DFT results

According to r²SCAN, Ba2ScBiO6 (space group R-3) (remark: doubtful) has a formation energy per atom of -2.7 eV atom⁻¹.
According to MACE-MPA-0 (machine-learned potential), Lu3As2S (space group P-3m1) has a formation energy per atom of -1.6 eV atom⁻¹.
According to r²SCAN, Hf4ZnCu (space group P4/mmm) has a formation energy per atom of -0.2 eV atom⁻¹.
At the LDA level, RaTiO3 (space group Pm-3m) shows a formation energy per atom of -3.4 eV atom⁻¹.
At the HSE06 level, Al4BN5 (space group R3m) shows a formation energy per atom of -1.2 eV atom⁻¹.
According to LDA, ordered Cd0.4Hg0.6S0.4Te0.6 (space group R3m) has a formation energy per atom of -0.3 eV atom⁻¹.
At the LDA level, LuCN2F (space group Cmcm) shows a formation energy per atom of -1.8 eV atom⁻¹.
At the r²SCAN+rVV10 level, Ta3NbW2C3 (space group P3m1) shows a formation energy per atom of -0.5 eV atom⁻¹.
At the r²SCAN-L level, Ni2PdSe4 (space group Cmmm) (remark: doubtful: it includes the strain energy of another functional's geometry) shows a formation energy per atom of -0.2 eV atom⁻¹.
At the GGA-PBEsol level, Cs2AuBr (space group R3m) shows a formation energy per atom of -1.0 eV atom⁻¹.
According to vdW-DF2, KTlH2Cl4 (space group I422) has a formation energy per atom of -1.2 eV atom⁻¹.
According to GAM, Al2Cu2S2TeSe (space group Cm) has a formation energy per atom of 0.0 eV atom⁻¹.
At the mBEEF level, Sc3In3AlN7 (space group R3m) (remark: doubtful: it includes the strain energy of another functional's geometry) shows a formation energy per atom of -0.9 eV atom⁻¹.
According to RPA@r²SCAN, LiBiS2 (space group R-3m) has a formation energy per atom of -0.7 eV atom⁻¹.
According to MS1, Fe2Co3 (space group I4/mmm) (remark: doubtful: it includes the strain energy of another functional's geometry) has a formation energy per atom of -0.2 eV atom⁻¹.
According to r²SCAN, CdSnPAs (space group R3m) has a formation energy per atom of -0.1 eV atom⁻¹.
At the SevenNet-l3i5+D3(BJ) (machine-learned potential) level, Hf3Te2SeH3I3 (space group Cm) shows a formation energy per atom of -1.0 eV atom⁻¹.
At the SevenNet-l3i5 (machine-learned potential) level, CdAsP (space group I2_12_12_1) shows a formation energy per atom of -0.1 eV atom⁻¹.
At the GGA-PBEsol level, Fe2P2O7 (space group C2/m) shows a formation energy per atom of -1.8 eV atom⁻¹.
According to LAK, TiPtNi2 (space group Cmcm) (remark: doubtful: it includes the strain energy of another functional's geometry) has a formation energy per atom of -0.6 eV atom⁻¹.
According to WC, ordered BeZnSe1.5Te0.5 (space group R3m) (remark: doubtful: it includes the strain energy of another functional's geometry) has a formation energy per atom of -0.6 eV atom⁻¹.
At the MS-PBEl level, Mg4ZnCd3Ga4 (space group P-43m) shows a formation energy per atom of 0.0 eV atom⁻¹.
At the HSE06 level, Ta2W2Ru (space group C2/m) shows a formation energy per atom of -0.1 eV atom⁻¹.
According to rVV10, HfV2S2Se4 (space group P3m1) has a formation energy per atom of -0.9 eV atom⁻¹.